Calculated properties

fcc Kr by r2SCAN+rVV10 → shear modulus 2.7 GPa, Young's modulus 6.6 GPa, Poisson ratio 0.25, density 3.21 g/cm³, hydrostatic bulk modulus 4.4 GPa, universal anisotropy index 1.0 [measured: density 2.801 g/cm³ (solid, solid at melting point), bulk modulus 3.44 GPa (solid)]
monoclinic WO(P2O7) in C2/m by r2SCAN+rVV10 → shear modulus 43.6 GPa, Young's modulus 107 GPa, Poisson ratio 0.23, density 4.65 g/cm³, hydrostatic bulk modulus 28.4 GPa, universal anisotropy index 6.3
Cu6MoO8 in Pm-3 by r2SCAN+U → shear modulus 42.7 GPa, Young's modulus 118 GPa, Poisson ratio 0.38, density 6.25 g/cm³, hydrostatic bulk modulus 167 GPa, universal anisotropy index 6.3
orthorhombic GeS2 in Fdd2 by r2SCAN+rVV10 → shear modulus 14.5 GPa, Young's modulus 36.0 GPa, Poisson ratio 0.24, density 2.99 g/cm³, hydrostatic bulk modulus 20.3 GPa, universal anisotropy index 2.0 [measured: density 2.94 g/cm³ (orthorhombic, 287 K); GeS2 (amorphous): shear modulus 6.06 GPa (glass, listed for glass transition range), Young's modulus 20 GPa, bulk modulus 13.5 GPa]
triclinic Cs(C2HO4)(C2H2O4)·2H2O in P-1 by r2SCAN+rVV10 → shear modulus 9.7 GPa, Young's modulus 25.4 GPa, Poisson ratio 0.31, density 2.52 g/cm³, hydrostatic bulk modulus 19.3 GPa, universal anisotropy index 2.3
tetragonal SrTiN2 in P4/nmm by r2SCAN → shear modulus 56.3 GPa, Young's modulus 148 GPa, Poisson ratio 0.31, density 4.68 g/cm³, hydrostatic bulk modulus 129 GPa, universal anisotropy index 2.9
monoclinic Sm2RuGe2 in C2/m by r2SCAN → shear modulus 49.6 GPa, Young's modulus 127 GPa, Poisson ratio 0.27, density 8.40 g/cm³, hydrostatic bulk modulus 92.8 GPa, universal anisotropy index 0.35
tetragonal Ti5Ru3 in P4/mmm by r2SCAN → shear modulus 96.7 GPa, Young's modulus 248 GPa, Poisson ratio 0.28, density 7.53 g/cm³, hydrostatic bulk modulus 188 GPa, universal anisotropy index 0.29
trigonal LaMgPd2Ge2 in P-3m1 by r2SCAN → shear modulus 42.9 GPa, Young's modulus 113 GPa, Poisson ratio 0.31, density 7.40 g/cm³, hydrostatic bulk modulus 99.0 GPa, universal anisotropy index 1.2
trigonal AcBiSnO6 in P-31c by r2SCAN → shear modulus 48.5 GPa, Young's modulus 128 GPa, Poisson ratio 0.32, density 7.65 g/cm³, hydrostatic bulk modulus 117 GPa, universal anisotropy index 0.86
orthorhombic Y3Pd4Ga4 in Immm by r2SCAN → shear modulus 21.1 GPa, Young's modulus 59.4 GPa, Poisson ratio 0.41, density 7.75 g/cm³, hydrostatic bulk modulus 108 GPa, universal anisotropy index 7.5
monoclinic Al2(HPO3)3·4H2O in P2_1 by r2SCAN → shear modulus 20.2 GPa, Young's modulus 50.7 GPa, Poisson ratio 0.26, density 2.14 g/cm³, hydrostatic bulk modulus 30.4 GPa, universal anisotropy index 3.3